Calculated properties

According to r²SCAN, an unsupported 0.78-nm-thick nanosheet with (001) faces, made of molybdenum disilicide (I4/mmm) (6 atomic layers, both faces Si-terminated and cut 1.29 Å above the next Mo layer, with 9.7 F atoms/nm² adsorbed in an ordered layer on the top face, 300 K, current along [110]) (remark: not checked against measurements; for the clean film: very sensitive to the Fermi level) has a G_bal/G_bal,clean along the same crystal direction of 1.52. According to RPBE//r²SCAN+rVV10, the reaction Si2H6(g) → SiH3* + SiH3* (dissociative adsorption; SiH3 goes to the Si atom and SiH3 to the Ge atom) at the two atoms of one dimer (bare Si and bare Ge) on Si0.5Ge0.5(001) 2×1 surface with spectator H adatoms away from the reaction site, its in-plane lattice fixed to that of Si (−2.0% strain) (2.36 nm² cell) (remark: r2SCAN+rVV10 missed its lab check on barriers; one random arrangement of the alloy) has a surface reaction barrier from the adsorbed reactant, E_act of 0.59 eV, a relative energy of the transition state (zero = separated reactants) of 0.86 eV, an activation energy of the reverse reaction of 2.30 eV and an overall energy barrier (largest rise from any state to a later one) of 0.86 eV.